Simulation summary

Q: What does r²SCAN+U shifted to the HSE06 gap give for MnOF in Imma?
A: The onset of direct absorption at 1 per μm is 3.67 eV, the calculated onset above band gap is 0.41 eV, the onset of direct absorption at 10 per μm is 3.83 eV, the direct absorption at 589 nm is 0.00 per μm and the efficiency of an ideal solar cell 0.5 μm thick by direct absorption is 0.7 %.

Q: What does r²SCAN shifted to the HSE06 gap give for KCaCuF6 in Imma?
A: The onset of direct absorption at 1 per μm is 3.48 eV, the calculated onset above band gap is 0.01 eV, the onset of direct absorption at 10 per μm is 3.56 eV, the direct absorption at 589 nm is 0.00 per μm and the efficiency of an ideal solar cell 0.5 μm thick by direct absorption is 1.1 %.

Task: estimate the r²SCAN shifted to the HSE06 gap result for NaY(CN2)2 in Pbcn.
Answer: onset of direct absorption at 1 per μm 5.15 eV, calculated onset above band gap 0.12 eV, onset of direct absorption at 10 per μm 5.32 eV, direct absorption at 589 nm 0.00 per μm and efficiency of an ideal solar cell 0.5 μm thick by direct absorption 0.0 %

Task: estimate the r²SCAN shifted to the HSE06 gap result for Pb4VO5(BO3) in P21/c.
Answer: onset of direct absorption at 1 per μm 4.10 eV, calculated onset above band gap 0.10 eV, onset of direct absorption at 10 per μm 4.21 eV, direct absorption at 589 nm 0.00 per μm and efficiency of an ideal solar cell 0.5 μm thick by direct absorption 0.0 %

Task: estimate the r²SCAN+rVV10 shifted to the HSE06 gap result for BaLaAgS3 in Cmcm.
Answer: onset of direct absorption at 1 per μm 3.18 eV, calculated onset above band gap 0.51 eV, onset of direct absorption at 10 per μm 3.88 eV, direct absorption at 589 nm 0.00 per μm and efficiency of an ideal solar cell 0.5 μm thick by direct absorption 2.8 %

Q: What does r²SCAN shifted to the HSE06 gap give for CsBr2F11 in I4/mcm?
A: The onset of direct absorption at 1 per μm is 4.44 eV, the calculated onset above band gap is 0.01 eV, the onset of direct absorption at 10 per μm is 4.47 eV, the direct absorption at 589 nm is 0.00 per μm and the efficiency of an ideal solar cell 0.5 μm thick by direct absorption is 0.0 %.

Task: estimate the r²SCAN+rVV10 shifted to the HSE06 gap result for Cs2LiCdBr5 in Cmc21.
Answer: onset of direct absorption at 1 per μm 4.42 eV, calculated onset above band gap 0.29 eV, onset of direct absorption at 10 per μm 5.20 eV, direct absorption at 589 nm 0.00 per μm and efficiency of an ideal solar cell 0.5 μm thick by direct absorption 0.0 %

Task: estimate the r²SCAN shifted to the HSE06 gap result for Na2AsS3 in C2/m.
Answer: onset of direct absorption at 1 per μm 3.43 eV, calculated onset above band gap 0.37 eV, onset of direct absorption at 10 per μm 3.51 eV, direct absorption at 589 nm 0.00 per μm and efficiency of an ideal solar cell 0.5 μm thick by direct absorption 1.5 %

Task: estimate the r²SCAN+rVV10 shifted to the HSE06 gap result for C9H7AgBF4N7 in P21/m.
Answer: onset of direct absorption at 1 per μm 3.99 eV, calculated onset above band gap 0.81 eV, onset of direct absorption at 10 per μm 4.49 eV, direct absorption at 589 nm 0.00 per μm and efficiency of an ideal solar cell 0.5 μm thick by direct absorption 0.6 %

Q: What does r²SCAN+rVV10 shifted to the HSE06 gap give for KNaSe in Pnma?
A: The onset of direct absorption at 1 per μm is 3.17 eV, the calculated onset above band gap is 0.06 eV, the onset of direct absorption at 10 per μm is 4.08 eV, the direct absorption at 589 nm is 0.00 per μm and the efficiency of an ideal solar cell 0.5 μm thick by direct absorption is 3.0 %.

Q: What does r²SCAN shifted to the HSE06 gap give for KVO2(IO3)2·H2O in P212121?
A: The onset of direct absorption at 1 per μm is 4.57 eV, the calculated onset above band gap is 0.08 eV, the onset of direct absorption at 10 per μm is 4.63 eV, the direct absorption at 589 nm is 0.00 per μm and the efficiency of an ideal solar cell 0.5 μm thick by direct absorption is 0.0 %.

Task: estimate the r²SCAN+rVV10 shifted to the HSE06 gap result for C14H22O4 in P21.
Answer: onset of direct absorption at 1 per μm 7.39 eV, calculated onset above band gap 0.13 eV, onset of direct absorption at 10 per μm 8.65 eV, direct absorption at 589 nm 0.00 per μm and efficiency of an ideal solar cell 0.5 μm thick by direct absorption 0.0 %

Task: estimate the r²SCAN shifted to the HSE06 gap result for ordered Zr0.5Ti0.5O2 in P21/c.
Answer: onset of direct absorption at 1 per μm 4.21 eV, calculated onset above band gap 0.50 eV, onset of direct absorption at 10 per μm 4.55 eV, direct absorption at 589 nm 0.00 per μm and efficiency of an ideal solar cell 0.5 μm thick by direct absorption 0.0 %

Task: estimate the r²SCAN+rVV10 shifted to the HSE06 gap result for C10H12Cl2CuN4O2 in P-1.
Answer: onset of direct absorption at 1 per μm 3.35 eV, calculated onset above band gap 0.03 eV, onset of direct absorption at 10 per μm 4.89 eV, direct absorption at 589 nm 0.00 per μm and efficiency of an ideal solar cell 0.5 μm thick by direct absorption 0.7 %

Q: What does r²SCAN+rVV10 shifted to the HSE06 gap give for Na3La2HoSe6 in C2/m (remark: 4f levels left out)?
A: The onset of direct absorption at 1 per μm is 3.42 eV, the calculated onset above band gap is 0.63 eV, the onset of direct absorption at 10 per μm is 3.50 eV, the direct absorption at 589 nm is 0.00 per μm and the efficiency of an ideal solar cell 0.5 μm thick by direct absorption is 1.6 %.

Task: estimate the r²SCAN shifted to the HSE06 gap result for Cs5BiMo4O16 in C2/c.
Answer: onset of direct absorption at 1 per μm 4.87 eV, calculated onset above band gap 0.00 eV, onset of direct absorption at 10 per μm 5.00 eV, direct absorption at 589 nm 0.00 per μm and efficiency of an ideal solar cell 0.5 μm thick by direct absorption 0.0 %

Task: estimate the r²SCAN shifted to the HSE06 gap result for RbCmW2O8 in C2/c.
Answer: onset of direct absorption at 1 per μm 5.00 eV, calculated onset above band gap 0.05 eV, onset of direct absorption at 10 per μm 5.25 eV, direct absorption at 589 nm 0.00 per μm and efficiency of an ideal solar cell 0.5 μm thick by direct absorption 0.0 %

Q: What does r²SCAN shifted to the HSE06 gap give for PbAlO(BO3) in Pbcn?
A: The onset of direct absorption at 1 per μm is 4.42 eV, the calculated onset above band gap is 0.70 eV, the onset of direct absorption at 10 per μm is 4.70 eV, the direct absorption at 589 nm is 0.00 per μm and the efficiency of an ideal solar cell 0.5 μm thick by direct absorption is 0.0 %.

Q: What does r²SCAN shifted to the HSE06 gap give for GaNbF6 in P312?
A: The onset of direct absorption at 1 per μm is 4.44 eV, the calculated onset above band gap is 0.16 eV, the onset of direct absorption at 10 per μm is 4.51 eV, the direct absorption at 589 nm is 0.00 per μm and the efficiency of an ideal solar cell 0.5 μm thick by direct absorption is 0.0 %.

Task: estimate the r²SCAN shifted to the HSE06 gap result for Ba2BiScTi2O9 in Cmmm.
Answer: onset of direct absorption at 1 per μm 3.98 eV, calculated onset above band gap 0.51 eV, onset of direct absorption at 10 per μm 4.15 eV, direct absorption at 589 nm 0.00 per μm and efficiency of an ideal solar cell 0.5 μm thick by direct absorption 0.1 %

Task: estimate the r²SCAN+U+rVV10 shifted to the HSE06 gap result for MnF2·2H2O in C2/m.
Answer: onset of direct absorption at 1 per μm 6.22 eV, calculated onset above band gap 1.08 eV, onset of direct absorption at 10 per μm 8.42 eV, direct absorption at 589 nm 0.00 per μm and efficiency of an ideal solar cell 0.5 μm thick by direct absorption 0.0 %

Q: What does r²SCAN+rVV10 shifted to the HSE06 gap give for C17H19NO2S in Cc?
A: The onset of direct absorption at 1 per μm is 3.82 eV, the calculated onset above band gap is 0.00 eV, the onset of direct absorption at 10 per μm is 3.82 eV, the direct absorption at 589 nm is 0.00 per μm and the efficiency of an ideal solar cell 0.5 μm thick by direct absorption is 0.2 %.

Task: estimate the r²SCAN+rVV10 shifted to the HSE06 gap result for C7H7Cl2CuNO in P-1.
Answer: onset of direct absorption at 1 per μm 3.71 eV, calculated onset above band gap 0.58 eV, onset of direct absorption at 10 per μm 4.27 eV, direct absorption at 589 nm 0.00 per μm and efficiency of an ideal solar cell 0.5 μm thick by direct absorption 1.1 %

Task: estimate the r²SCAN shifted to the HSE06 gap result for Gd5O4(SeO3)2Br3 in C2/m.
Answer: onset of direct absorption at 1 per μm 5.15 eV, calculated onset above band gap 0.15 eV, onset of direct absorption at 10 per μm 5.35 eV, direct absorption at 589 nm 0.00 per μm and efficiency of an ideal solar cell 0.5 μm thick by direct absorption 0.0 %

Q: What does r²SCAN+rVV10 shifted to the HSE06 gap give for (H3O)Cl in R3m?
A: The onset of direct absorption at 1 per μm is 6.91 eV, the calculated onset above band gap is 0.09 eV, the onset of direct absorption at 10 per μm is 7.75 eV, the direct absorption at 589 nm is 0.00 per μm and the efficiency of an ideal solar cell 0.5 μm thick by direct absorption is 0.0 %.

Q: What does r²SCAN shifted to the HSE06 gap give for TcP2O7 in P21?
A: The onset of direct absorption at 1 per μm is 3.74 eV, the calculated onset above band gap is 0.14 eV, the onset of direct absorption at 10 per μm is 3.94 eV, the direct absorption at 589 nm is 0.00 per μm and the efficiency of an ideal solar cell 0.5 μm thick by direct absorption is 0.5 %.

Q: What does r²SCAN shifted to the HSE06 gap give for RbCeVO5 in C2/c?
A: The onset of direct absorption at 1 per μm is 4.21 eV, the calculated onset above band gap is 0.33 eV, the onset of direct absorption at 10 per μm is 4.40 eV, the direct absorption at 589 nm is 0.00 per μm and the efficiency of an ideal solar cell 0.5 μm thick by direct absorption is 0.0 %.

Task: estimate the r²SCAN shifted to the HSE06 gap result for rutile-type palladium difluoride in P42/mnm.
Answer: onset of direct absorption at 1 per μm 3.64 eV, calculated onset above band gap 0.41 eV, onset of direct absorption at 10 per μm 3.69 eV, direct absorption at 589 nm 0.00 per μm and efficiency of an ideal solar cell 0.5 μm thick by direct absorption 1.1 %

Task: estimate the r²SCAN+U shifted to the HSE06 gap result for LiNiAlF6 in P42nm.
Answer: onset of direct absorption at 1 per μm 6.74 eV, calculated onset above band gap 0.11 eV, onset of direct absorption at 10 per μm 7.14 eV, direct absorption at 589 nm 0.00 per μm and efficiency of an ideal solar cell 0.5 μm thick by direct absorption 0.0 %

Task: estimate the r²SCAN+rVV10 shifted to the HSE06 gap result for Li3VSe2S2 in Cmm2.
Answer: onset of direct absorption at 1 per μm 3.08 eV, calculated onset above band gap 0.45 eV, onset of direct absorption at 10 per μm 3.16 eV, direct absorption at 589 nm 0.00 per μm and efficiency of an ideal solar cell 0.5 μm thick by direct absorption 3.2 %

Q: What does r²SCAN shifted to the HSE06 gap give for BiScV2O8 in P-3m1?
A: The onset of direct absorption at 1 per μm is 4.25 eV, the calculated onset above band gap is 0.27 eV, the onset of direct absorption at 10 per μm is 4.40 eV, the direct absorption at 589 nm is 0.00 per μm and the efficiency of an ideal solar cell 0.5 μm thick by direct absorption is 0.0 %.

Q: What does r²SCAN+U shifted to the HSE06 gap give for Rb3CdNi2F9 in P-3m1?
A: The onset of direct absorption at 1 per μm is 6.16 eV, the calculated onset above band gap is 0.15 eV, the onset of direct absorption at 10 per μm is 6.53 eV, the direct absorption at 589 nm is 0.00 per μm and the efficiency of an ideal solar cell 0.5 μm thick by direct absorption is 0.0 %.